First-principles data

HSE06 ΔSCF on r2SCAN+rVV10 geometries predicts that a Zr atom (in C7H11NZr; bonded to N and 5 C, and to 3 O of the surface) of the adsorbed product of the step O-H* + O-Zr(C5H5)(NMe2)2* → (O)2Zr(C5H5)(NMe2)* + HNMe2 (earlier: ZrCp(NMe2)3 binds at O-H and loses NMe2 as HNMe2) on hydroxylated monoclinic ZrO2(-111) surface (4.5 bridging OH/nm²) (coverage 0.75 per nm²) (remark: its lab check passed, but had no case like this; its calibration, in a metal, may not carry over; the product may have lower forms; less sure for a transition metal in a compound) has a core-level Zr 3d5/2 binding energy (from the vacuum level of the adsorbate-free surface, calibrated to one measured line) of 185.52 eV.